DFT results

At the RPBE//rev-vdW-DF2 level, the reaction MoCp(CO)2(NO)* → Mo(CO)2(NO)* + (Cp)* on Mo(110) precovered with 4.6 H per nm² (1.75 nm² cell) (remark: DFT didn't follow the whole path; the clean surface's value is doubtful) shows a transition-state destabilization relative to the clean surface, both energies referenced to the gas (positive = less stable) of 0.24 eV.

At the ωB97M-V//ωB97X-D3(BJ) level, the gas-phase dissociative electron attachment e⁻ + GaMe(NMe2)2 → GaMe(NMe2)⁻ + NMe2 (remark: not checked against measurements) shows a thermochemical onset at 0 K of 1.91 eV.